Simulation summary

Formula	Symmetry	System	Method	Result
TiSiO4	C2	-	DFT-PBEsol	lattice constant a 5.593 Å; b lattice parameter 9.686 Å; lattice parameter c 9.082 Å
WTaS4	P-6m2	Cl dopant on a S site (next to 3 W), 1 in 16	PBE+D3(BJ)	lattice constant a 3.224 Å; lattice parameter c 11.90 Å; mean dopant–neighbour distance over the 3 closest atoms 2.485 Å; relative change in volume per atom -1.327 %